Task: estimate the r2SCAN molecular dynamics result for a struck B lattice atom in boron nitride (BN) (#216) (184-atom cell, T = 0 K, struck atom bound to 4 N atoms, initial momentum tilted about 3° from [-1-1-1] and 68° from the direction of a bonding partner, N atom 4.7 Å forward along the recoil axis at a lateral offset of 0.2 Å) (remark: not checked against measurements).
Answer: energy stored in the relaxed damage (after a recoil of 61.6 eV) 14.18 eV

Q: What does RPBE on r2SCAN geometries give for a recoiling Sb atom in AlSb (F-43m) (bonded to 4 Al, 144-atom cell at 0 K, kicked along [-0.08 -1 -0.75], 33° from pointing at a bonded neighbour, on a line that passes 0.7 Å from the Sb atom 4.3 Å ahead, one trajectory after a recoil of 24.8 eV) (remark: not checked against measurements)?
A: The energy stored in the relaxed damage is 3.17 eV.

Q: What does HSE06 on r2SCAN geometries give for a struck O lattice atom in IGZO (InGaZnO4) (layered Ga/Zn-ordered structure (b < a < c), 1 Ga + 3 In bonded neighbours, 182-atom box, T = 0 K, kick tilted about 3° from [001], 56° off the nearest bond direction, miss distance 1.7 Å to the O atom 4.5 Å ahead, single 15.7 eV run) (remark: not checked against measurements)?
A: The energy stored in the relaxed damage is 4.96 eV.

Task: estimate the r2SCAN molecular dynamics result for a struck As lattice atom in aluminum arsenide (AlAs) (#216) (PKA coordinated by 4 Al, 144-atom supercell, 0 K, recoil direction [0.17 -1 0.01], 48° from the direction to a bonded neighbor, impact parameter 1.6 Å with the Al atom 4.4 Å ahead) (remark: not checked against measurements).
Answer: energy stored in the relaxed damage (after a recoil of 17.2 eV) 7.84 eV

Task: estimate the RPBE on r2SCAN geometries result for a struck Se lattice atom in tungsten diselenide (WSe2) (2H stacking, CN = 3 (W), 150-atom cell, 0 K, cell parameters from r2SCAN+rVV10, launched in the [-0.18 -0.82 1 0.12] direction, 50° off the nearest bond, miss distance 0.8 Å from the W atom 4.1 Å in front, one MD trajectory, 51.4 eV PKA) (remark: not checked against measurements).
Answer: energy stored in the relaxed damage 6.70 eV

Task: estimate the r²SCAN result for a struck O lattice atom in hafnium oxide (HfO2) (baddeleyite-type monoclinic cell, a < b < c, β = 99°, recoil atom bonded to 3 Hf, 192-atom supercell at 0 K, PKA direction [0.56 1 0.7], 55° off the direction to a bonded neighbour, impact parameter 0.8 Å to the O atom 2.7 Å ahead, single trajectory, PKA energy 35.7 eV) (remark: not checked against measurements).
Answer: energy stored in the relaxed damage 4.93 eV

Task: estimate the r²SCAN result for a recoiling N atom in Si3N4 (β-Si3N4 structure, on a threefold axis, bonded to 3 Si, 182-atom cell at 0 K, kicked about 3° off [10-10], 6° from pointing at a bonded neighbour, on a line that passes 0.2 Å from the Si atom 1.7 Å ahead, one trajectory after a recoil of 46.9 eV) (remark: not checked against measurements).
Answer: energy stored in the relaxed damage 8.60 eV

Task: estimate the r2SCAN molecular dynamics result for a struck S lattice atom in molybdenum disulfide (MoS2) (2H polytype, 3-fold Mo-coordinated, 150-atom supercell at 0 K, r2SCAN+rVV10 lattice constants, recoil along [-1 0.04 0.96 0.42], 4° from the nearest bond direction, impact parameter 0.2 Å to the Mo atom 2.4 Å ahead) (remark: not checked against measurements).
Answer: energy stored in the relaxed damage (after a recoil of 24.8 eV) 6.05 eV

Task: estimate the r2SCAN molecular dynamics result for a struck N lattice atom in disilicon dinitride oxide (Si2N2O) (sinoite-type, c < b < a setting, 3-coordinated by Si, 200-atom cell, T = 0 K, PKA direction ~3° from [010], 26° from the closest bond direction, passing 0.6 Å from the N atom 2.8 Å ahead) (remark: not checked against measurements).
Answer: energy stored in the relaxed damage (after a recoil of 27.1 eV) 7.34 eV and energy stored in the relaxed damage (after a recoil of 29.7 eV) 7.34 eV